r2SCAN+rVV10 predicts that YbI₂ (P3̄m1, #164) has a per-axis rms displacement of Yb atoms from equilibrium at 0 K of 0.042 angstrom and a per-axis rms displacement of I atoms from equilibrium at 0 K of 0.046 angstrom.
r2SCAN+rVV10 gives C4H12Cl2FeO4 (P21/c) a per-axis rms displacement of Fe atoms from equilibrium at 0 K of 0.051 angstrom, a per-axis rms displacement of H atoms from equilibrium at 0 K of 0.141 angstrom, a per-axis rms displacement of C atoms from equilibrium at 0 K of 0.070 angstrom, a per-axis rms displacement of O atoms from equilibrium at 0 K of 0.073 angstrom and a per-axis rms displacement of Cl atoms from equilibrium at 0 K of 0.064 angstrom.
r²SCAN gives AgZnPO₄ (P2₁/c, #14) a per-axis rms displacement of Ag atoms from equilibrium at 0 K of 0.049 angstrom, a per-axis rms displacement of Zn atoms from equilibrium at 0 K of 0.045 angstrom, a per-axis rms displacement of P atoms from equilibrium at 0 K of 0.043 angstrom and a per-axis rms displacement of O atoms from equilibrium at 0 K of 0.064 angstrom.
r²SCAN predicts that AcHS (P6₃/mmc, #194) has a per-axis rms displacement of Ac atoms from equilibrium at 0 K of 0.030 angstrom, a per-axis rms displacement of H atoms from equilibrium at 0 K of 0.140 angstrom and a per-axis rms displacement of S atoms from equilibrium at 0 K of 0.052 angstrom.
r²SCAN predicts that TlIO₃ (R3m, #160) has a per-axis rms displacement of Tl atoms from equilibrium at 0 K of 0.049 angstrom, a per-axis rms displacement of I atoms from equilibrium at 0 K of 0.038 angstrom and a per-axis rms displacement of O atoms from equilibrium at 0 K of 0.081 angstrom.
r2SCAN+rVV10 predicts that MgInAlTe₄ (I4̄, #82) has a per-axis rms displacement of Mg atoms from equilibrium at 0 K of 0.063 angstrom, a per-axis rms displacement of In atoms from equilibrium at 0 K of 0.044 angstrom, a per-axis rms displacement of Al atoms from equilibrium at 0 K of 0.055 angstrom and a per-axis rms displacement of Te atoms from equilibrium at 0 K of 0.043 angstrom.
r2SCAN+rVV10 gives In2SiTe (I-42d) a per-axis rms displacement of In atoms from equilibrium at 0 K of 0.045 angstrom, a per-axis rms displacement of Si atoms from equilibrium at 0 K of 0.053 angstrom and a per-axis rms displacement of Te atoms from equilibrium at 0 K of 0.041 angstrom.
r²SCAN gives Sr2NdBiO6 (P21/c) a per-axis rms displacement of Sr atoms from equilibrium at 0 K of 0.042 angstrom, a per-axis rms displacement of Nd atoms from equilibrium at 0 K of 0.032 angstrom, a per-axis rms displacement of Bi atoms from equilibrium at 0 K of 0.026 angstrom and a per-axis rms displacement of O atoms from equilibrium at 0 K of 0.062 angstrom.